Computed values

Formula; Symmetry; Case; Theory; Density of states within about 0.4 eV of the Fermi level [states/eV per atom]
Ba6Ga5N; R-3c; neutral N-on-Ga antisite (4-fold site), 24-atom cell; PBEsol; 0.558